Computed values

- Y3ScO6 (R3), Ca substituting for Y (site 1 of 3), 1 in 9: LDA cell spin magnetic moment 1 μB, largest local magnetic moment (spin contribution) 0.124 μB
- NaHF2 (R-3m), Pt substituting for Na, 1 in 8: optB86b-vdW cell spin magnetic moment 1 μB, largest local magnetic moment (spin contribution) 0.830 μB
- Y2CN3Br (#65), substitutional S impurity at the N site (S_N) (next to 4 Y), 1/12 substitution: PBEsol (remark: doubtful) cell spin magnetic moment 0.259 μB, largest local magnetic moment (spin contribution) 0.036 μB
- RbAuSe (#63), neutral Au vacancy defect (Vac_Au), 24-atom simulation cell, +1.5% equibiaxial strain parallel to (001): LDA (remark: doubtful) cell spin magnetic moment 0.223 μB, largest local magnetic moment (spin contribution) 0.042 μB
- Hf2ZrMoO8 (#38), neutral O vacancy defect (Vac_O) (site 4 of 6), calculated in a cell of 24 atoms: WC cell spin magnetic moment 5.997 μB, largest local magnetic moment (spin contribution) 2.388 μB
- Bi2FeAlO6 (R3), neutral Fe vacancy, 40-atom cell: PBE (remark: not the ground state) cell spin magnetic moment 12 μB, largest local magnetic moment (spin contribution) 3.085 μB
- stishovite (SiO2) (P42/mnm), neutral F interstitial, 24-atom cell: PBE cell spin magnetic moment 1 μB, largest local magnetic moment (spin contribution) 0.513 μB
- alpha-Si3N4 (P31c), S substituting for N (site 4 of 4), 1 in 16: PBE (remark: doubtful: the moment doesn't fit the electron count, so bands are partly filled on this k-mesh) cell spin magnetic moment 0.873 μB, largest local magnetic moment (spin contribution) 0.060 μB
- CrCo3Si4 (#146), neutral Si vacancy defect (Vac_Si) (next to 6 Co, 1 Cr and 6 Si), calculated in a cell of 32 atoms: r2SCAN (remark: doubtful) cell spin magnetic moment 15.45 μB
- GeSi2 (P3m1), In substituting for Ge (site 2 of 2), 1 in 8: HSEsol (remark: doubtful) cell spin magnetic moment 0.000 μB, largest local magnetic moment (spin contribution) 0.000 μB
- ordered Ga0.75Al0.25As0.5P0.5 (#1), substitutional Pb impurity at the Ga site (Pb_Ga) (site 3 of 3), 1/12 substitution: r2SCAN+rVV10 cell spin magnetic moment 0.996 μB, largest local magnetic moment (spin contribution) 0.113 μB
- Cd2AsBr (#160), substitutional Cu impurity at the Cd site (Cu_Cd) (3-fold site), 1/14 substitution: LDA (remark: doubtful) cell spin magnetic moment 0.199 μB, largest local magnetic moment (spin contribution) 0.035 μB